Computed values

When an ordered monolayer of the carboxylic acid C9H18O2 (R-COOH → RCOO* + H*, R = octyl, H* on a surface anion) on adsorbate-free rutile-type TiO2(110) (2.61 molecules/nm², 1 per cell) is calculated with optB88-vdW on rev-vdW-DF2 geometries (remark: not checked against measurements; sensitive to the slab's thickness), the reaction energy per molecule (from the uncoated surface and the gas, negative if favourable) is -2.57 eV.

We ran r²SCAN on the (S_N–O_N) defect complex in wurtzite aluminum nitride (space group P63mc, no. 186) (most stable configuration of each charge state) (remark: the pair may not be bound; not checked against measurements) and found that its lowest principal value of the elastic dipole (positive if it expands the crystal) (charge +2, Fermi level at the valence band top) is 10.2 eV, its middle principal value of the elastic dipole (positive if it expands the crystal) (charge +2, Fermi level at the valence band top) is 10.3 eV and its highest principal value of the elastic dipole (positive if it expands the crystal) (charge +2, Fermi level at the valence band top) is 24.6 eV.

We ran PBEsol on HSE06 geometries on the (Si_N–O_N) defect complex in beta-silicon nitride (charge -1, spin 1/2, on the N site with 3 Si at a mean 1.74 Å and the N site with 3 Si at a mean 1.74 Å, about C1 symmetry, nucleus: Si with 3 N at 1.75 to 1.76 Å and 1 Si at 2.19 Å, 2.86 Å from the atom with the most spin) and found that its net spin on the atom (in its Voronoi cell) is 0.017 electrons.

When the reaction (EtCp)* → cyclo[C(CHCH3)CHCHCHCH]* + H* on Al-terminated Ni2Al3(10-11) is calculated with harmonic transition-state theory on optB88-vdW//rev-vdW-DF2 (remark: the same calculation in rev-vdW-DF2 missed its lab check on barriers), the log10 of the forward rate constant in s⁻¹ (200 °C) is 3.6, the log10 of the forward rate constant in s⁻¹ (300 °C) is 5.3, the log10 of the forward rate constant in s⁻¹ (400 °C) is 6.5 and the log10 of the backward rate constant in s⁻¹ (300 °C, per site at unit coverages) is 1.2.

When SiHCl3 adsorbed on bare Ta(110) (coverage 0.81 per nm², intact) is calculated with rev-vdW-DF2 (remark: the same calculation in r2SCAN+rVV10 missed its lab check; at best metastable, as a reacted form is lower in r2SCAN+rVV10), the adsorption energy (negative if bound) is -0.38 eV.

We ran r2SCAN ΔSCF on Ga on Si's site next to Mg on Si's site in alpha-quartz SiO2 (space group P3221) (charge -1, atom: Mg with 4 O at 1.81 to 2.02 Å, part of the defect) (remark: such values missed their lab check, which had only other elements; the frozen core may make Mg's shifts 10 to 20% too large) and found that its core-level Mg 2p binding-energy shift (relative to Mg on Si's site at charge -2) is 2.92 eV, its initial-state part of the Mg 2p shift (relative to Mg on Si's site at charge -2) is 2.85 eV and its final-state (screening) part of the Mg 2p shift (relative to Mg on Si's site at charge -2) is 0.07 eV.

When the aqueous cleavage of the Sn-O bond of Sn(OH)3-OSn(OH)3 (a cluster model of SnO2) by H2PO4⁻ (3 further explicit waters, etchant at 1 mol/L, a path on which the metal first binds the new group) is calculated with ωB97M-V/SMD//B3LYP-D4 (remark: this method missed its lab check; no saddle was found, so a constrained structure stands in for it; includes the metal's uptake of water; the metal may hold too few waters; forms with a further bridge, which can be much lower, were left out), the Gibbs energy of the second transition state relative to the separated reactants (Sn-O breaks, 25 °C) is -83.9 kJ/mol.

When a Zn atom (bonded to 4 O; 2.95 Å from the defect) at interstitial H (charge -1; as H on metal; nearest metals Zn at 1.6 Å, Zn at 1.7 Å, Zn at 2.9 Å, Zn at 3.1 Å and Zn at 3.2 Å) in amorphous mixed oxide of indium, gallium and zinc in the atomic proportions 1:3:6 is calculated with r²SCAN (remark: such values missed their lab check; a learned potential made the glass; usually not the lowest form at this charge; includes a lasting rearrangement of the glass), the quadrupole coupling C_Q of ⁶⁷Zn is 25.0 MHz and the field-gradient asymmetry η is 0.45.

We ran optB86b-vdW on r2SCAN geometries on vacancy-mediated migration of Ge in tungsten (space group Pm-3n, no. 223) (substitutional on the W site, paired with V_W) (remark: not checked against measurements) and found that its migration barrier (in all three dimensions) is 2.68 eV, its top of the highest hop in which the guest moves (above the lowest guest-vacancy pair) is 1.36 eV and its solute-vacancy binding energy (positive if they attract) is 0.43 eV.

When gaseous AsH2(NCO) (name: (isocyanato)arsine) is calculated with binary-encounter-Bethe (BEB) theory on Hartree-Fock orbitals with an ωB97M-V threshold (remark: this method missed its lab check), the peak total electron-impact ionization cross section is 8.24 Å².

We ran ωB97M-V/C-PCM//B3LYP-D4 on water-induced Si–C bond rupture in a low-κ organosilicate modeled as a Si(CH3)(OH)2-CH3 cluster in aqueous solution (3 further explicit H2O molecules, in water alone, dissociative path) (remark: this method missed its lab check) and found that its Gibbs energy of the reactant complex relative to the separated reactants (25 °C) is 9.2 kJ/mol, its Gibbs energy of the first transition state relative to the separated reactants (Si-C breaks and 3 H transfers, 25 °C) is 208.7 kJ/mol, its Gibbs energy of the intermediate relative to the separated reactants (with the bond broken and nothing in its place, 25 °C) is 112.2 kJ/mol and its Gibbs energy of the product complex relative to the separated reactants (25 °C) is -82.5 kJ/mol.

When interstitial H near the interface of SiO2 on Si0.5Ge0.5(001) strained to Si (1.1 Å into the amorphous SiO2 from interface 2, bonded to 2 Si at charge +1, bonded to 1 Si at charge -1) is calculated with TASK (remark: one site in one model; its rebonding leaves an atom further out short of a bond; its depth differs with its charge; the same calculation in HSE06 missed its lab check), the transition level above valence band of Si0.5Ge0.5 (0/-1) is 0.15 eV.

When a Si DB backed by three O atoms near the Si0.75Ge0.25(001)/SiO2 interface, Si0.75Ge0.25 strained to Si (3.6 Å into the amorphous SiO2 from interface 2, total charge 0, reaction: Si• + NH3 → Si-NH2 + H) is calculated with r²SCAN (remark: one path at one site in one model; the bonds that change differ from those named; an end point may not be fully relaxed; the products have a lower arrangement; only H's modes are counted; not checked against measurements), the zero-point correction to the forward barrier (with hydrogen) is -0.265 eV, the zero-point correction to the forward barrier (with deuterium) is -0.188 eV, the zero-point correction to the reverse barrier (with hydrogen) is 0.040 eV, the zero-point correction to the reverse barrier (with deuterium) is 0.028 eV, the zero-point correction to the reaction energy (with hydrogen) is -0.305 eV and the zero-point correction to the reaction energy (with deuterium) is -0.216 eV.

We ran HSE06 on r2SCAN geometries on an O atom (neighbours Ga at 1.93 Å (which has 4 O), Zn at 1.95 Å (4 O), Zn at 2.00 Å (4 O), Zn at 2.11 Å (5 O); 1.43 Å from the defect) at an O vacancy (charge +2; the missing O was bonded to 1 Ga and 3 Zn; nearest metals Ga at 1.8 Å, Zn at 2.2 Å, Zn at 2.3 Å, Zn at 2.3 Å and Zn at 3.1 Å) in amorphous Ga-Zn-O with Ga:Zn = 1:2 (remark: such values missed their lab check; a learned potential made the glass; the sign means little, as η is near 1) and found that its quadrupole coupling C_Q of ¹⁷O is 2.14 MHz and its field-gradient asymmetry η is 0.90.

When HCOOH(ads) → COOH(ads) + H(ads) on Rh(111) with 1.3 nm⁻² of preadsorbed hexafluoroacetylacetonate (1.57 nm² cell, hfac: hexafluoroacetylacetonate) is calculated with RPBE//rev-vdW-DF2 (remark: not checked against measurements), the reaction energy (each species adsorbed separately) is -0.45 eV.

We ran transition-state theory on PBE0-D3(BJ) on r2SCAN+rVV10 geometries on one H2 molecule in amorphous phase of WO3 (remark: not checked against measurements; a learned potential made the glass; its cells are open ones, with large voids; may be far too high, as there is hardly a barrier; uncertain by an order of magnitude or more; a real film may be far more permeable; in some cells a lower path may be missing, or the top is approximate, as no saddle converged) and found that its log10 of the permeability in mol/(m s Pa) (dilute gas, 25 °C, median over 3 cells) is -10.8, its log10 of the permeability in mol/(m s Pa) (dilute gas, 200 °C, median over 3 cells) is -10.9 and its log10 of the permeability in mol/(m s Pa) (dilute gas, 400 °C, median over 3 cells) is -10.9.